First-principles data

Formula; Space group; System; Functional; Result
ordered K0.5Li0.5TaO3; C2; -; SevenNet-0 (machine-learned potential); softest optical mode frequency at q = 0 (negative if unstable) 51.78 cm⁻¹
Ti3SrBa2O9; Pmm2; under uniaxial strain of +2% in the [010] direction; PBE; softest optical mode frequency at q = 0 (negative if unstable) -213.0 cm⁻¹
hcp Cu; P63/mmc; -; PBE; softest optical mode frequency at q = 0 (negative if unstable) 103.0 cm⁻¹
Al6GaYN8; C2/m; -; MACE-MPA-0 (machine-learned potential); softest optical mode frequency at q = 0 (negative if unstable) -134.0 cm⁻¹
ordered Ga0.5Al0.5N; P3m1; ε_biax = -0.8% in the (0001) plane; PBE; softest optical mode frequency at q = 0 (negative if unstable) 180.5 cm⁻¹
RbLiS2; P3m1; -; PET-OMat-S (machine-learned potential); softest optical mode frequency at q = 0 (negative if unstable) -146.7 cm⁻¹
LuSiGeNbO8; I-4m2; -; LDA; softest optical mode frequency at q = 0 (negative if unstable) 95.18 cm⁻¹
Cd2Al; I4/mmm; -; PBE; softest optical mode frequency at q = 0 (negative if unstable) 83.47 cm⁻¹
L10 ZnNi; -; under uniaxial strain of -1% in the [110] direction; optB88-vdW; softest optical mode frequency at q = 0 (negative if unstable) 200.8 cm⁻¹
Ba2LiScO4; P4/mmm; -; SevenNet-0 (machine-learned potential); softest optical mode frequency at q = 0 (negative if unstable) 65.73 cm⁻¹
Ag2BiGaO4; P-3m1; -; PBEsol; softest optical mode frequency at q = 0 (negative if unstable) 26.89 cm⁻¹
CdZnO2; P3m1; -2.25% biaxial strain in the (0001) plane, other dimensions held; LDA; softest optical mode frequency at q = 0 (negative if unstable) 50.46 cm⁻¹
HgBe3O4; I-42m; -; MACE-MPA-0 (machine-learned potential); softest optical mode frequency at q = 0 (negative if unstable) 140.9 cm⁻¹
ordered InSe0.5S0.5; -; isolated sheet; LDA; softest optical mode frequency at q = 0 (negative if unstable) 40.56 cm⁻¹
NaGe2; P-3m1; -; PBE; softest optical mode frequency at q = 0 (negative if unstable) 103.8 cm⁻¹
cubic perovskite CsHgF3; Pm-3m; -1.2% biaxial strain in the (001) plane; PBEsol; "softest optical mode frequency at q = 0 (negative if unstable) 59.52 cm⁻¹; direction-averaged optical dielectric constant 3.313"
TaW; Cmmm; +3% uniaxial strain along [100]; PET-OMAD-S (machine-learned potential); softest optical mode frequency at q = 0 (negative if unstable) 127.5 cm⁻¹
dhcp Al; P63/mmc; -; PET-OMat-S (machine-learned potential); softest optical mode frequency at q = 0 (negative if unstable) 86.09 cm⁻¹
Li2HgGeO4; C2221; -; PBEsol; softest optical mode frequency at q = 0 (negative if unstable) 22.13 cm⁻¹
Tl2SbBi; P4/mmm; at 6 GPa; r²SCAN+D3(BJ); softest optical mode frequency at q = 0 (negative if unstable) 16.79 cm⁻¹
TiGeO4; Cmmm; -; PBEsol; softest optical mode frequency at q = 0 (negative if unstable) 111.2 cm⁻¹
ordered MoGe0.5Sn0.5; P3m1; -; SevenNet-l3i5 (machine-learned potential); softest optical mode frequency at q = 0 (negative if unstable) 107.0 cm⁻¹
B2CoNi; P4/mmm; -; PBE; softest optical mode frequency at q = 0 (negative if unstable) -87.01 cm⁻¹
B3 AgCl; -; under uniaxial strain of +2% in the [110] direction; PBE; softest optical mode frequency at q = 0 (negative if unstable) 114.1 cm⁻¹